rhombohedral Ca<sub>2</sub>Zn<sub>5</sub>O<sub>7</sub> in R3m, rhombohedral / vdW-DF-cx / directionally averaged hole effective mass (harmonic mean): 0.957 m₀
orthorhombic PbSnSSe in Amm2, orthorhombic / rev-vdW-DF2 / directionally averaged hole effective mass (harmonic mean): 0.143 m₀
orthorhombic antiperovskite Ca<sub>3</sub>NAs / DFT (PBEsol) / directionally averaged hole effective mass (harmonic mean): 0.246 m₀
monoclinic ordered WS<sub>1.75</sub>Te<sub>0.25</sub> in Cm, monoclinic, [100] axis strained uniaxially by -0.8% / vdW-DF2 / directionally averaged hole effective mass (harmonic mean): 0.777 m₀
trigonal ordered ZnS<sub>0.75</sub>Se<sub>0.25</sub> in P3m1, trigonal, [11-20] axis strained uniaxially by +2% / GLLB-SC / directionally averaged hole effective mass (harmonic mean): 0.427 m₀
YSc2InN4 in P4/mmm / DFT (PBE) / directionally averaged hole effective mass (harmonic mean): 0.364 m₀ / isotropic shear modulus μ (Hill approximation): 115.6 GPa / Hill Young's modulus E<sub>H</sub>: 284.3 GPa / elastic stiffness coefficient c<sub>11</sub>: 339.5 GPa / elastic stiffness coefficient c<sub>12</sub>: 64.95 GPa
orthorhombic Al<sub>3</sub>PAsSb in Imm2, orthorhombic / DFT (PBE) / directionally averaged hole effective mass (harmonic mean): 0.234 m₀
orthorhombic Al<sub>3</sub>B<sub>5</sub>N<sub>8</sub> in Pmm2, orthorhombic, pressurized to 1.5 GPa / rev-vdW-DF2 (remark: doubtful) / directionally averaged hole effective mass (harmonic mean): 1.108 m₀
tetragonal ordered Ba<sub>0.5</sub>Sr<sub>0.5</sub>ZrO<sub>3</sub> in P4/mmm, tetragonal, under biaxial strain of +2.4% in the (001) plane / DFT (PBEsol) (remark: doubtful) / directionally averaged hole effective mass (harmonic mean): 1.281 m₀
trigonal calcium nitride fluoride (Ca<sub>2</sub>NF) in P-3m1, trigonal / DFT (PBE) (remark: doubtful) / directionally averaged hole effective mass (harmonic mean): 1.355 m₀
monoclinic GaY<sub>2</sub>BN<sub>4</sub> in Cm, monoclinic / DFT-LDA (remark: doubtful) / directionally averaged hole effective mass (harmonic mean): 1.372 m₀
rutile SnO2 in P42/mnm / DFT (PBE) / directionally averaged hole effective mass (harmonic mean): 1.429 m₀